Calculated properties

With HSE06, we obtain for the (112̄0) facet of rhombohedral CuNiIrBa (R3m) (8.4 Å thick film) a theoretical band gap of 0.0 eV.
With HSE06, we obtain for Y-site Pb in cubic yttrium hexaboride (YB₆) (Pm3̄m) (sublattice concentration 1/8) a density of states within about 0.4 eV of the Fermi level of 0.110 states/eV per atom.